Co2Li11N7 [P1, #1] by r2SCAN → largest atomic magnetic moment 2.05 Bohr magnetons, saturation magnetic polarisation Js 0.00 T, magnetic energy difference ΔE = E_other − EFM (lowest-energy other order) -45 meV per magnetic atom
AlZr2 [P-6m2, #187] by r2SCAN → largest atomic magnetic moment 0.63 Bohr magnetons, saturation magnetic polarisation Js 0.39 T, absolute value of the spin polarization at EF 10 %, magnetic energy difference ΔE = E_other − EFM (lowest-energy other order) 13.2 meV per magnetic atom